Relaxed structures from a DFT study of the ligand transfer O* + CF4 → O-CF3* + F*, which hands F to a top In atom (originally bonded to 5 O) on bare bixbyite In2O3(111)

They can include metastable forms and reference structures, such as a clean host or a free molecule. Learned potentials proposed many of the starting structures, and made any amorphous part.

A slab (CF4In48O72), relaxed in r2SCAN+rVV10 with the first 40 atoms held:
125
Lattice="14.3236 0 0 -7.1618 12.4046 0 0 0 25" pbc="T T F"
O -0.072 6.263 6
O 1.769 9.211 6
O -1.705 9.331 6
O 3.417 6.011 6.369
O -3.668 6.436 6.37
O 0.243 12.359 6.369
O 10.505 0.03 6.508
O 8.788 2.981 6.468
O 1.933 3.287 6.508
O 5.347 3.3 6.468
O 7.343 6.12 6.468
O 9.039 9.083 6.508
In -0.003 8.268 6.784
In 6.966 1.944 6.857
In 9.152 5.06 6.857
In 5.36 5.396 6.857
In -1.804 5.543 6.966
In 3.259 8.071 6.965
In -1.463 11.191 6.966
In 10.611 2.016 7.104
In 3.6 2.203 7.105
In 1.517 5.307 7.093
In 7.267 8.181 7.105
In -3.327 8.433 7.094
In 1.802 11.065 7.093
In 0.326 2.225 7.333
In -5.4 11.005 7.333
In 5.066 11.575 7.333
O 1.904 0.682 7.372
O 12.775 1.308 7.37
O 6.798 10.41 7.373
O 5.116 0.781 7.595
O 11.085 4.04 7.595
O 5.277 7.579 7.595
O -0.346 4.232 7.854
O 3.665 9.989 7.854
O -3.326 10.585 7.854
O 1.596 7.308 8.069
O -1.633 7.364 8.07
O 0.03 10.133 8.069
O 7.221 2.196 8.958
O 5.455 5.05 8.958
O 8.806 5.152 8.959
O 10.518 1.813 9.234
O 3.472 2.383 9.233
O 7.489 8.202 9.235
O 1.929 4.866 9.366
O -3.916 8.297 9.37
O 1.978 11.642 9.37
O 0.309 1.988 9.468
O -5.598 11.139 9.468
O 5.28 11.679 9.468
In 2.046 0.825 9.831
In 5.35 1.288 9.754
In 12.583 1.36 9.83
In 10.528 3.987 9.754
In 5.601 7.124 9.754
In 6.85 10.217 9.83
In -0.002 4.135 9.975
In 7.161 4.132 9.973
In -3.584 10.337 9.975
In 3.579 10.335 9.975
In 1.736 6.907 10.118
In -2.051 7.443 10.118
In 0.307 10.454 10.118
In 8.718 1.142 10.192
In 3.792 4.279 10.186
In 8.969 6.978 10.192
O -0.315 6.281 10.482
O 1.875 8.993 10.482
O -1.569 9.533 10.482
O -1.935 3.401 10.578
O 5.18 9.029 10.578
O -3.251 12.377 10.58
O 6.83 0.063 10.713
O 10.846 5.883 10.711
O 3.8 6.456 10.71
O 5.519 3.11 10.985
O 8.867 3.216 10.988
O 7.099 6.069 10.988
O 1.629 0.906 11.881
O 12.725 0.961 11.881
O 7.126 10.54 11.88
O 0.34 4.04 12.097
O -3.841 10.089 12.096
O 3.492 10.681 12.097
O 3.24 4.218 12.327
O 9.042 0.688 12.351
O 9.199 7.486 12.352
In -0.336 6.043 12.618
O 1.543 6.957 12.582
O -1.911 7.585 12.583
In 2.091 9.093 12.616
In -1.767 9.667 12.616
O 0.359 10.26 12.582
In 7.053 0.084 12.842
In 10.713 6.063 12.841
In 3.704 6.243 12.839
In -1.524 2.961 12.854
In 5.354 9.605 12.856
In -3.84 12.243 12.858
In 11.06 0.195 12.982
In 1.801 2.731 12.979
In 8.619 9.482 12.982
In 8.958 2.87 13.089
In 5.165 3.204 13.084
In 7.348 6.322 13.089
In -0.002 0.002 13.164
O -1.95 4.977 13.432
O 3.816 8.231 13.44
O -1.883 11.591 13.442
O 6.974 2.145 13.48
O 8.966 4.966 13.481
O 5.527 5.284 13.481
O 3.659 1.836 13.591
O 10.9 2.254 13.582
O 6.915 8.313 13.582
O -5.463 11.343 13.949
O 5.389 11.461 13.949
O 0.069 2.011 13.952
F 2.422 5.003 15.145
F 0.344 5.583 15.361
C 1.555 5.686 15.908
F 1.919 6.95 15.942
F 1.542 5.174 17.112

A slab (CF4In48O72), relaxed in r2SCAN+rVV10 with the first 40 atoms held:
125
Lattice="14.3236 0 0 -7.1618 12.4046 0 0 0 25" pbc="T T F"
O -0.072 6.263 6
O 1.769 9.211 6
O -1.705 9.331 6
O 3.417 6.011 6.369
O -3.668 6.436 6.37
O 0.243 12.359 6.369
O 10.505 0.03 6.508
O 8.788 2.981 6.468
O 1.933 3.287 6.508
O 5.347 3.3 6.468
O 7.343 6.12 6.468
O 9.039 9.083 6.508
In -0.003 8.268 6.784
In 6.966 1.944 6.857
In 9.152 5.06 6.857
In 5.36 5.396 6.857
In -1.804 5.543 6.966
In 3.259 8.071 6.965
In -1.463 11.191 6.966
In 10.611 2.016 7.104
In 3.6 2.203 7.105
In 1.517 5.307 7.093
In 7.267 8.181 7.105
In -3.327 8.433 7.094
In 1.802 11.065 7.093
In 0.326 2.225 7.333
In -5.4 11.005 7.333
In 5.066 11.575 7.333
O 1.904 0.682 7.372
O 12.775 1.308 7.37
O 6.798 10.41 7.373
O 5.116 0.781 7.595
O 11.085 4.04 7.595
O 5.277 7.579 7.595
O -0.346 4.232 7.854
O 3.665 9.989 7.854
O -3.326 10.585 7.854
O 1.596 7.308 8.069
O -1.633 7.364 8.07
O 0.03 10.133 8.069
O 7.22 2.196 8.958
O 5.454 5.05 8.959
O 8.807 5.152 8.959
O 10.518 1.814 9.234
O 3.472 2.384 9.233
O 7.489 8.202 9.234
O 1.929 4.866 9.367
O -3.915 8.296 9.371
O 1.978 11.643 9.37
O 0.309 1.988 9.468
O -5.598 11.139 9.468
O 5.281 11.679 9.468
In 2.046 0.825 9.83
In 5.349 1.289 9.754
In 12.583 1.36 9.83
In 10.529 3.987 9.755
In 5.601 7.124 9.755
In 6.85 10.217 9.83
In -0.002 4.134 9.974
In 7.16 4.133 9.973
In -3.584 10.336 9.975
In 3.579 10.336 9.974
In 1.736 6.907 10.118
In -2.051 7.443 10.119
In 0.307 10.455 10.118
In 8.717 1.143 10.193
In 3.791 4.279 10.19
In 8.97 6.977 10.192
O -0.315 6.279 10.481
O 1.876 8.993 10.481
O -1.569 9.533 10.481
O -1.935 3.401 10.579
O 5.179 9.029 10.579
O -3.251 12.376 10.579
O 6.83 0.065 10.714
O 10.847 5.882 10.714
O 3.8 6.455 10.711
O 5.517 3.111 10.987
O 8.866 3.216 10.989
O 7.101 6.069 10.986
O 1.629 0.903 11.879
O 12.724 0.96 11.88
O 7.126 10.538 11.88
O 0.341 4.037 12.096
O -3.84 10.087 12.096
O 3.492 10.683 12.095
O 3.238 4.219 12.335
O 9.042 0.689 12.354
O 9.2 7.486 12.353
In -0.332 6.042 12.616
O 1.542 6.958 12.575
O -1.91 7.585 12.578
In 2.091 9.096 12.615
In -1.766 9.667 12.615
O 0.359 10.261 12.58
In 7.052 0.086 12.843
In 10.717 6.064 12.843
In 3.698 6.246 12.843
In -1.521 2.961 12.856
In 5.353 9.604 12.856
In -3.84 12.24 12.856
In 11.061 0.196 12.982
In 1.801 2.727 12.981
In 8.619 9.48 12.983
In 8.959 2.871 13.09
In 5.166 3.205 13.086
In 7.351 6.323 13.087
In 14.322 -0.001 13.163
O -1.939 4.98 13.442
O 3.813 8.233 13.443
O -1.883 11.59 13.442
O 6.975 2.147 13.483
O 8.971 4.967 13.482
O 5.53 5.287 13.477
O 3.662 1.831 13.584
O 10.902 2.256 13.58
O 6.914 8.312 13.584
O 0.069 2.006 13.949
O -5.462 11.341 13.949
O 5.388 11.46 13.949
F 2.942 5.287 15.306
F 4.477 3.943 16.046
C 3.826 5.063 16.306
F 4.656 6.076 16.377
F 3.154 4.94 17.43

A slab (CF4In48O72), relaxed in r2SCAN+rVV10 with the first 40 atoms held:
125
Lattice="14.3236 0 0 -7.1618 12.4046 0 0 0 25" pbc="T T F"
O -0.072 6.263 6
O 1.769 9.211 6
O -1.705 9.331 6
O 3.417 6.011 6.369
O -3.668 6.436 6.37
O 0.243 12.359 6.369
O 10.505 0.03 6.508
O 8.788 2.981 6.468
O 1.933 3.287 6.508
O 5.347 3.3 6.468
O 7.343 6.12 6.468
O 9.039 9.083 6.508
In -0.003 8.268 6.784
In 6.966 1.944 6.857
In 9.152 5.06 6.857
In 5.36 5.396 6.857
In -1.804 5.543 6.966
In 3.259 8.071 6.965
In -1.463 11.191 6.966
In 10.611 2.016 7.104
In 3.6 2.203 7.105
In 1.517 5.307 7.093
In 7.267 8.181 7.105
In -3.327 8.433 7.094
In 1.802 11.065 7.093
In 0.326 2.225 7.333
In -5.4 11.005 7.333
In 5.066 11.575 7.333
O 1.904 0.682 7.372
O 12.775 1.308 7.37
O 6.798 10.41 7.373
O 5.116 0.781 7.595
O 11.085 4.04 7.595
O 5.277 7.579 7.595
O -0.346 4.232 7.854
O 3.665 9.989 7.854
O -3.326 10.585 7.854
O 1.596 7.308 8.069
O -1.633 7.364 8.07
O 0.03 10.133 8.069
O 7.217 2.198 8.959
O 5.453 5.051 8.959
O 8.807 5.152 8.959
O 10.517 1.813 9.234
O 3.472 2.386 9.235
O 7.489 8.201 9.234
O 1.931 4.866 9.371
O -3.915 8.295 9.369
O 1.977 11.643 9.37
O 0.308 1.988 9.466
O -5.598 11.137 9.467
O 5.28 11.679 9.468
In 2.045 0.823 9.826
In 5.348 1.291 9.756
In 12.582 1.36 9.83
In 10.528 3.987 9.755
In 5.602 7.124 9.755
In 6.85 10.216 9.83
In -0.003 4.134 9.973
In 7.159 4.134 9.974
In -3.583 10.334 9.973
In 3.578 10.336 9.974
In 1.737 6.907 10.118
In -2.05 7.442 10.119
In 0.306 10.455 10.119
In 8.716 1.143 10.193
In 3.791 4.28 10.196
In 8.971 6.977 10.193
O -0.313 6.28 10.481
O 1.876 8.993 10.481
O -1.569 9.532 10.482
O -1.935 3.401 10.578
O 5.179 9.028 10.578
O -3.253 12.374 10.575
O 6.828 0.065 10.714
O 10.848 5.882 10.714
O 3.801 6.454 10.714
O 5.513 3.116 10.99
O 8.865 3.216 10.989
O 7.102 6.07 10.988
O 1.621 0.898 11.872
O 12.723 0.96 11.879
O 7.126 10.538 11.879
O 0.341 4.035 12.093
O -3.841 10.085 12.093
O 3.492 10.683 12.095
O 9.041 0.688 12.353
O 3.236 4.228 12.358
O 9.202 7.486 12.353
In -0.33 6.041 12.616
O 1.544 6.959 12.579
O -1.909 7.584 12.58
In 2.09 9.097 12.615
In -1.765 9.666 12.616
O 0.359 10.262 12.578
In 7.05 0.086 12.844
In 10.72 6.063 12.843
In 3.708 6.253 12.845
In -3.841 12.234 12.843
In -1.521 2.959 12.856
In 5.355 9.606 12.856
In 11.059 0.196 12.982
In 1.799 2.721 12.974
In 8.619 9.48 12.983
In 8.958 2.87 13.091
In 5.169 3.212 13.095
In 7.355 6.324 13.09
In 7.16 12.403 13.162
O -1.937 4.979 13.441
O 3.814 8.238 13.442
O -1.884 11.587 13.441
O 6.976 2.146 13.483
O 8.973 4.967 13.48
O 5.533 5.292 13.476
O 3.664 1.823 13.551
O 10.902 2.256 13.58
O 6.915 8.314 13.581
O 0.07 2.004 13.948
O -5.46 11.341 13.948
O 5.388 11.461 13.948
F 4.898 3.133 15.922
F 5.006 0.968 16.067
F 3.147 1.992 16.501
C 4.46 2.049 16.582
F 4.821 2.168 17.851

A slab (CF4In48O72), relaxed in r2SCAN+rVV10 with the first 40 atoms held:
125
Lattice="14.3236 0 0 -7.1618 12.4046 0 0 0 25" pbc="T T F"
O -0.072 6.263 6
O 1.769 9.211 6
O -1.705 9.331 6
O 3.417 6.011 6.369
O -3.668 6.436 6.37
O 0.243 12.359 6.369
O 10.505 0.03 6.508
O 8.788 2.981 6.468
O 1.933 3.287 6.508
O 5.347 3.3 6.468
O 7.343 6.12 6.468
O 9.039 9.083 6.508
In -0.003 8.268 6.784
In 6.966 1.944 6.857
In 9.152 5.06 6.857
In 5.36 5.396 6.857
In -1.804 5.543 6.966
In 3.259 8.071 6.965
In -1.463 11.191 6.966
In 10.611 2.016 7.104
In 3.6 2.203 7.105
In 1.517 5.307 7.093
In 7.267 8.181 7.105
In -3.327 8.433 7.094
In 1.802 11.065 7.093
In 0.326 2.225 7.333
In -5.4 11.005 7.333
In 5.066 11.575 7.333
O 1.904 0.682 7.372
O 12.775 1.308 7.37
O 6.798 10.41 7.373
O 5.116 0.781 7.595
O 11.085 4.04 7.595
O 5.277 7.579 7.595
O -0.346 4.232 7.854
O 3.665 9.989 7.854
O -3.326 10.585 7.854
O 1.596 7.308 8.069
O -1.633 7.364 8.07
O 0.03 10.133 8.069
O 7.213 2.205 8.958
O 5.459 5.05 8.959
O 8.816 5.152 8.975
O 10.51 1.829 9.236
O 3.476 2.384 9.236
O 7.492 8.192 9.242
O 1.946 4.866 9.358
O -3.918 8.284 9.382
O 1.974 11.639 9.357
O 0.309 1.984 9.461
O -5.596 11.138 9.464
O 5.279 11.682 9.467
In 2.045 0.823 9.826
In 5.339 1.286 9.755
In 12.579 1.364 9.817
In 10.536 4.014 9.78
In 5.604 7.128 9.752
In 6.857 10.218 9.843
In 0.012 4.13 9.962
In 7.158 4.136 9.979
In -3.597 10.325 9.982
In 3.576 10.336 9.967
In 1.743 6.908 10.114
In -2.046 7.439 10.123
In 0.299 10.449 10.114
In 8.709 1.137 10.156
In 3.797 4.282 10.195
In 8.969 6.972 10.234
O -0.304 6.271 10.459
O 1.872 8.996 10.479
O -1.581 9.547 10.476
O -1.927 3.405 10.56
O 5.177 9.035 10.57
O -3.256 12.366 10.585
O 6.827 0.067 10.7
O 3.808 6.455 10.713
O 10.834 5.901 10.796
O 5.516 3.112 10.995
O 8.86 3.212 11.002
O 7.08 6.058 11.011
O 1.631 0.926 11.868
O 12.709 0.976 11.87
O 7.134 10.568 11.881
O 0.373 4.027 12.067
O -3.862 10.049 12.107
O 3.483 10.689 12.085
O 9.037 0.635 12.323
O 3.251 4.238 12.363
O 9.114 7.426 12.399
O -1.829 7.613 12.527
In -0.3 6.018 12.594
O 1.553 6.957 12.557
In 2.079 9.099 12.613
In -1.78 9.68 12.617
O 0.351 10.267 12.573
In 7.033 0.057 12.827
In -1.523 2.971 12.83
In 3.698 6.263 12.845
In 5.328 9.651 12.835
In -3.854 12.246 12.853
In 11.066 0.193 12.978
In 1.805 2.73 12.987
In 8.946 2.716 13.046
In -3.502 6.268 12.96
In 5.165 3.214 13.092
In 7.253 6.44 13.103
In 8.612 9.494 13.064
In -0.003 0.018 13.157
F 8.855 4.856 13.396
O -1.924 4.973 13.368
O 3.8 8.248 13.434
O -1.902 11.595 13.434
O 6.97 2.122 13.479
O 5.537 5.296 13.501
O 3.669 1.839 13.577
O 10.882 2.258 13.577
O 6.839 8.398 13.561
O 0.056 2.024 13.933
O -5.469 11.395 13.944
O 5.381 11.488 13.949
O -3.712 6.756 15.026
F -4.88 8.679 15.158
F 8.378 6.745 15.339
C 9.647 7.322 15.59
F 9.711 7.421 16.916

A slab (CF4In48O72), relaxed in r2SCAN+rVV10 with the first 40 atoms held:
125
Lattice="14.3236 0 0 -7.1618 12.4046 0 0 0 25" pbc="T T F"
O -0.072 6.263 6
O 1.769 9.211 6
O -1.705 9.331 6
O 3.417 6.011 6.369
O -3.668 6.436 6.37
O 0.243 12.359 6.369
O 10.505 0.03 6.508
O 8.788 2.981 6.468
O 1.933 3.287 6.508
O 5.347 3.3 6.468
O 7.343 6.12 6.468
O 9.039 9.083 6.508
In -0.003 8.268 6.784
In 6.966 1.944 6.857
In 9.152 5.06 6.857
In 5.36 5.396 6.857
In -1.804 5.543 6.966
In 3.259 8.071 6.965
In -1.463 11.191 6.966
In 10.611 2.016 7.104
In 3.6 2.203 7.105
In 1.517 5.307 7.093
In 7.267 8.181 7.105
In -3.327 8.433 7.094
In 1.802 11.065 7.093
In 0.326 2.225 7.333
In -5.4 11.005 7.333
In 5.066 11.575 7.333
O 1.904 0.682 7.372
O 12.775 1.308 7.37
O 6.798 10.41 7.373
O 5.116 0.781 7.595
O 11.085 4.04 7.595
O 5.277 7.579 7.595
O -0.346 4.232 7.854
O 3.665 9.989 7.854
O -3.326 10.585 7.854
O 1.596 7.308 8.069
O -1.633 7.364 8.07
O 0.03 10.133 8.069
O 7.246 2.186 8.94
O 5.453 5.053 8.957
O 8.811 5.158 8.952
O 10.526 1.813 9.231
O 3.494 2.369 9.23
O 7.473 8.206 9.242
O 1.927 4.86 9.354
O -3.925 8.296 9.365
O 1.982 11.645 9.364
O 0.314 1.986 9.485
O -5.598 11.179 9.489
O 5.28 11.68 9.469
In 5.367 1.275 9.738
In 12.583 1.36 9.826
In 10.531 3.992 9.751
In 5.56 7.113 9.795
In 6.851 10.22 9.837
In 2.051 0.872 9.905
In 7.181 4.133 9.943
In -0.011 4.151 9.966
In -3.593 10.333 9.96
In 3.579 10.337 9.975
In 1.74 6.903 10.132
In -2.061 7.442 10.117
In 0.31 10.447 10.109
In 8.727 1.142 10.183
In 3.802 4.267 10.162
In 8.954 6.983 10.189
O -0.337 6.283 10.469
O 1.879 9.007 10.47
O -1.578 9.54 10.476
O -1.941 3.4 10.572
O 5.176 9.031 10.59
O -3.249 12.371 10.597
O 6.836 0.053 10.699
O 10.826 5.889 10.716
O 3.777 6.395 10.797
O 5.603 3.073 10.958
O 8.878 3.215 10.981
O 7.095 6.062 10.982
O 12.747 0.971 11.881
O 7.123 10.576 11.883
O 1.797 1.084 12.016
O 0.299 4.084 12.072
O -3.861 10.059 12.084
O 3.489 10.686 12.102
O 3.374 3.963 12.231
O 9.046 0.691 12.347
O 9.169 7.493 12.354
O 1.488 6.989 12.485
In -0.362 6.061 12.627
O -1.938 7.596 12.578
In 2.093 9.087 12.61
In -1.767 9.667 12.605
O 0.349 10.265 12.594
In 7.066 0.072 12.821
In -1.549 2.985 12.839
In 10.68 6.071 12.844
In -3.87 12.162 12.796
In 5.32 9.59 12.874
In 11.072 0.196 12.982
In 5.306 3.321 13.031
In 3.497 6.104 12.999
In 8.586 9.485 12.981
In 8.962 2.874 13.08
In 7.311 6.354 13.079
In 0.008 0.051 13.179
In 1.73 2.989 13.164
O -1.979 4.992 13.434
O 3.78 8.181 13.424
O -1.917 11.626 13.381
O 6.973 2.133 13.477
O 8.924 4.969 13.462
O 5.489 5.345 13.481
O 10.897 2.255 13.571
O 6.898 8.339 13.596
O -5.466 11.358 13.941
O 5.401 11.47 13.945
O 3.774 1.835 13.968
O 0.035 2.051 13.962
F 2.205 4.854 14.306
C 3.894 1.868 15.287
F 4.745 2.879 15.657
F 4.383 0.741 15.814
F 2.716 2.119 15.891

A slab (CF4In48O72), relaxed in r2SCAN+rVV10 with the first 40 atoms held:
125
Lattice="14.3236 0 0 -7.1618 12.4046 0 0 0 25" pbc="T T F"
O -0.072 6.263 6
O 1.769 9.211 6
O -1.705 9.331 6
O 3.417 6.011 6.369
O -3.668 6.436 6.37
O 0.243 12.359 6.369
O 10.505 0.03 6.508
O 8.788 2.981 6.468
O 1.933 3.287 6.508
O 5.347 3.3 6.468
O 7.343 6.12 6.468
O 9.039 9.083 6.508
In -0.003 8.268 6.784
In 6.966 1.944 6.857
In 9.152 5.06 6.857
In 5.36 5.396 6.857
In -1.804 5.543 6.966
In 3.259 8.071 6.965
In -1.463 11.191 6.966
In 10.611 2.016 7.104
In 3.6 2.203 7.105
In 1.517 5.307 7.093
In 7.267 8.181 7.105
In -3.327 8.433 7.094
In 1.802 11.065 7.093
In 0.326 2.225 7.333
In -5.4 11.005 7.333
In 5.066 11.575 7.333
O 1.904 0.682 7.372
O 12.775 1.308 7.37
O 6.798 10.41 7.373
O 5.116 0.781 7.595
O 11.085 4.04 7.595
O 5.277 7.579 7.595
O -0.346 4.232 7.854
O 3.665 9.989 7.854
O -3.326 10.585 7.854
O 1.596 7.308 8.069
O -1.633 7.364 8.07
O 0.03 10.133 8.069
O 7.246 2.186 8.941
O 5.454 5.053 8.958
O 8.811 5.159 8.953
O 10.526 1.813 9.231
O 3.494 2.37 9.23
O 7.473 8.206 9.242
O 1.926 4.861 9.354
O -3.925 8.297 9.366
O 1.982 11.645 9.364
O 0.315 1.986 9.485
O -5.598 11.179 9.489
O 5.28 11.68 9.47
In 5.367 1.275 9.738
In 12.583 1.36 9.826
In 10.532 3.993 9.751
In 5.56 7.113 9.796
In 6.851 10.22 9.838
In 2.052 0.872 9.904
In 7.181 4.133 9.944
In -0.011 4.151 9.966
In -3.594 10.332 9.961
In 3.578 10.337 9.975
In 1.74 6.903 10.132
In -2.061 7.441 10.116
In 0.31 10.447 10.109
In 8.727 1.142 10.182
In 3.801 4.268 10.16
In 8.953 6.983 10.192
O -0.337 6.284 10.47
O 1.879 9.008 10.47
O -1.578 9.539 10.478
O -1.941 3.399 10.572
O 5.176 9.031 10.591
O -3.249 12.37 10.595
O 6.836 0.052 10.699
O 10.827 5.89 10.717
O 3.776 6.397 10.796
O 5.602 3.073 10.957
O 8.879 3.215 10.98
O 7.094 6.062 10.985
O 12.748 0.971 11.881
O 7.123 10.576 11.884
O 1.8 1.085 12.016
O 0.298 4.084 12.073
O -3.86 10.061 12.087
O 3.489 10.685 12.103
O 3.374 3.966 12.229
O 9.047 0.691 12.346
O 9.169 7.494 12.356
O 1.487 6.99 12.485
In -0.362 6.061 12.629
O -1.939 7.596 12.584
In 2.093 9.087 12.611
In -1.766 9.668 12.606
O 0.348 10.266 12.597
In 7.066 0.073 12.821
In -1.548 2.984 12.84
In 10.682 6.073 12.846
In -3.87 12.162 12.796
In 5.32 9.589 12.874
In 11.072 0.195 12.981
In 5.306 3.322 13.029
In 3.495 6.104 12.999
In 8.585 9.484 12.983
In 8.965 2.875 13.079
In 7.31 6.351 13.085
In 0.007 0.049 13.181
In 1.731 2.989 13.162
O -1.979 4.991 13.434
O 3.78 8.181 13.424
O -1.917 11.629 13.381
O 6.975 2.134 13.475
O 8.926 4.97 13.465
O 5.488 5.345 13.483
O 10.898 2.254 13.571
O 6.898 8.338 13.597
O -5.467 11.358 13.942
O 5.401 11.469 13.946
O 3.772 1.847 13.972
O 0.036 2.05 13.962
F 2.204 4.857 14.304
C 3.906 1.888 15.289
F 4.756 2.908 15.642
F 4.41 0.767 15.816
F 2.735 2.135 15.904
